Computed values

RPBE gives Mo self-diffusion along the Σ5 (310)[001] symmetric tilt grain boundary in bcc Mo (remark: the same calculation in r2SCAN missed its lab check) a diffusion barrier of the Mo vacancy along [001] of 1.13 eV, a diffusion barrier of the Mo vacancy along [1-30] of 1.26 eV, a self-interstitial migration barrier along [001] (Mo) of 0.09 eV and a self-interstitial migration barrier along [1-30] (Mo) of 0.95 eV.